formula; system; functional; remark; result
amorphous Si3N4 with 4.3 NH2 and 4.3 NH per nm²; "reaction [C5H9O2]* + Mo(CO)6 → [C5H9O2]Mo(CO)5* + CO at a full inhibitor layer of pivalic acid (bound by tBuCOOH + NH2* → C5H9O2* + NH3; 3.4 per nm²), 1.16 nm² cell"; ωB97M-V//r²SCAN+rVV10; "not checked against measurements; from a constrained structure, not a true saddle; its edge-sharing tetrahedra may be unusually reactive; one patch of a glass that a learned potential made; the slab has a lower form"; "apparent barrier (transition state vs. separated reactants) 1.14 eV; activation barrier from the adsorbed state 1.56 eV"
amorphous SiO2 with 4.1 OH per nm²; "reaction [C5H9O2]* + HfCp(NMe2)3 → NMe2* + [C5H9O2]Hf(C5H5)(NMe2)2 (HfCp(NMe2)3 = (cyclopentadienyl)tris(dimethylamido)hafnium) at a full inhibitor layer of pivalic acid (bound by tBuCOOH + OH* → C5H9O2* + H2O; 2.8 per nm²), less one molecule per cell,, 1.45 nm² cell"; r²SCAN+rVV10; "not checked against measurements; from a constrained structure, not a true saddle; one patch of a glass that a learned potential made; the slab has a lower form"; "apparent barrier (transition state vs. separated reactants) 0.72 eV; activation barrier from the adsorbed state 1.73 eV"
bare (100) face of TiN; "reaction [C4H10O3P]* + Mo(PhEt)2 → [C4H10O3P]Mo(PhEt)* + PhEt (Mo(PhEt)2 = bis(ethylbenzene)molybdenum) at a full inhibitor layer of butylphosphonic acid (bound by BuPO3H2 → PC4H10O3* + ½ H2; 5.6 per nm²), 1.78 nm² of surface per supercell"; r²SCAN+rVV10; "not checked against measurements; from a constrained structure, not a true saddle"; "apparent barrier (transition state vs. separated reactants) 8.14 eV; activation barrier from the adsorbed state 8.65 eV"
clean Cu(111); "reaction Ru(EtCp)2 → C14H17Ru* + H* (by C-H scission; Ru(EtCp)2 = bis(ethylcyclopentadienyl)ruthenium) at a full inhibitor layer of trichloro(propyl)silane (bound by Si(nPr)Cl3 → SiC3H7Cl2* + Cl*; 2.0 per nm²), 1.48 nm² of surface per supercell"; optB88-vdW//r²SCAN+rVV10; "not checked against measurements; an unconfirmed saddle; the inhibitors move aside, over an unknown barrier"; "apparent barrier (transition state vs. separated reactants) 0.39 eV; activation barrier from the adsorbed state 1.49 eV; ΔE‡ shift of the TS level by the inhibitor (inhibited − uninhibited, best site on each) 0.22 eV"
non-crystalline Al₂O₃ with 7.2 surface OH groups per square nanometer; reaction OH* + HCOOH → O2CH* + H2O, 1.11 nm² of surface per supercell; HSE06-D3(BJ)//r²SCAN+rVV10; "r2SCAN+rVV10 missed its lab check on barriers; one patch of a glass that a learned potential made; the slab has a lower form"; "apparent barrier (transition state vs. separated reactants) -1.07 eV; highest barrier measured from an on-path minimum 0.28 eV"
amorphous Ta2O5 with 4.7 OH per nm²; "reaction O-H* + MoO2Cl2 → O-MoO2Cl* + HCl at a full inhibitor layer of acetic acid (bound by AcOH + OH* → C2H3O2* + H2O; 3.9 per nm²), less one molecule per cell,, 1.27 nm² cell"; HSE06-D3(BJ)//r²SCAN+rVV10; "not checked against measurements; from a constrained structure, not a true saddle; one patch of a glass that a learned potential made; the slab has a lower form"; "apparent barrier (transition state vs. separated reactants) -0.46 eV; activation barrier from the adsorbed state 1.45 eV; ΔE‡ shift of the TS level by the inhibitor (inhibited − uninhibited, best site on each) 0.92 eV"
amorphous WO3 with 4.1 OH per nm² (a model of tungsten's native oxide); "reaction O-H* + Ru(EtCp)2 → O-Ru(EtCp)* + EtCpH (Ru(EtCp)2 = bis(ethylcyclopentadienyl)ruthenium) at a full inhibitor layer of butylphosphonic acid (bound by BuPO3H2 + OH* → PC4H10O3* + H2O; 1.4 per nm²), 1.46 nm² cell"; r²SCAN+rVV10; "not checked against measurements; from a constrained structure, not a true saddle; one patch of a glass that a learned potential made"; "apparent barrier (transition state vs. separated reactants) 0.22 eV; ΔE‡ shift of the TS level by the inhibitor (inhibited − uninhibited, best site on each) 0.34 eV"
clean Mo(110); "reaction Ru(EtCp)2 → Ru(EtCp)* + EtCp* (Ru(EtCp)2 = bis(ethylcyclopentadienyl)ruthenium) at a full inhibitor layer of aniline (bound by aniline → C6H6N* + ½ H2; 2.6 per nm²), 1.54 nm² of surface per supercell"; rev-vdW-DF2//r²SCAN+rVV10; "not checked against measurements; from a constrained structure, not a true saddle; its electronic state is in doubt"; "apparent barrier (transition state vs. separated reactants) 6.07 eV; activation barrier from the adsorbed state 6.76 eV; ΔE‡ shift of the TS level by the inhibitor (inhibited − uninhibited, best site on each) 8.24 eV"
hydrogenated amorphous SiC with 42 atomic percent hydrogen (simulated as Si₄₀C₄₄H₆₀); reaction Si-H + H2 → Si-H + H2 of one molecule with one Si-H bond, averaged over 3 representative bonds; PBE0-D3(BJ) on r²SCAN+rVV10 geometries; "barely checked against measurements; the glass is a bond-switching model; probably about 0.2 eV too low, to judge by coupled cluster on molecules"; "energy of the activated complex relative to the free gas and the bare glass 2.64 eV; ΔE‡ relative to the molecule's lowest minimum beside the bond 2.56 eV"
wurtzite CoO(0001) with 5.7 bridging OH per nm² (a model of cobalt's native oxide); "reaction Ru(tmm)(CO)3 → Ru(tmm)(CO)2* + CO (Ru(tmm)(CO)3 = tricarbonyl(trimethylenemethane)ruthenium) at a full inhibitor layer of acetic acid (bound by AcOH + OH* → C2H3O2* + H2O; 5.7 per nm²), less one molecule per cell,, 1.40 nm² cell"; optB88-vdW//r²SCAN+rVV10; "not checked against measurements; this method nearly closes the oxide's gap"; "apparent barrier (transition state vs. separated reactants) 1.25 eV; activation barrier from the adsorbed state 2.12 eV; ΔE‡ shift of the TS level by the inhibitor (inhibited − uninhibited, best site on each) 0.62 eV; reaction energy to the adsorbed products, relative to the separated reactants 1.06 eV; reaction energy from the separated reactants to the separated products 1.09 eV"
non-crystalline HfO₂ with 6.7 surface OH groups per square nanometer; "reaction O-H* + MoO2Cl2 → O-MoO2Cl* + HCl at a full inhibitor layer of aniline (bound by aniline + OH* → C6H6N* + H2O; 4.2 per nm²), less one molecule per cell,, 1.19 nm² of surface per supercell"; optB88-vdW//r²SCAN+rVV10; "not checked against measurements; a higher saddle may lie on the way; one patch of a glass that a learned potential made"; "apparent barrier (transition state vs. separated reactants) -0.09 eV; activation barrier from the adsorbed state 1.05 eV; ΔE‡ shift of the TS level by the inhibitor (inhibited − uninhibited, best site on each) 0.87 eV"
non-crystalline TiO₂ with 4.1 surface OH groups per square nanometer; "reaction O-H* + MoCl5 → O-MoCl4* + HCl at a full inhibitor layer of acetic acid (bound by AcOH + OH* → C2H3O2* + H2O; 4.1 per nm²), less one molecule per cell,, 1.46 nm² of surface per supercell"; optB88-vdW//r²SCAN+rVV10; "not checked against measurements; from a constrained structure, not a true saddle; one patch of a glass that a learned potential made"; "apparent barrier (transition state vs. separated reactants) -1.12 eV; activation barrier from the adsorbed state 0.13 eV; ΔE‡ shift of the TS level by the inhibitor (inhibited − uninhibited, best site on each) -0.22 eV"